Formula, Space group, System, Functional, Result
CaAg2PbSSe3, P1, at 2 GPa, r2SCAN-L, D(E) averaged from about 0.2 eV below to about 0.2 eV above EF 0.475 states/eV per atom
Ag3NO3Se, R3c, +0.5% uniaxial strain along [1-100], r²SCAN, electron band mass 0.47 m₀
intermetallic Zr5In2Pb, I4/mmm, -, PET-OMat-S (machine-learned potential), cell volume per atom 23 Å3/atom
BaCo2Si (barium cobalt silicide), Pmmn, -, PBEsol+DMFT, theoretical bandgap energy 0.0 eV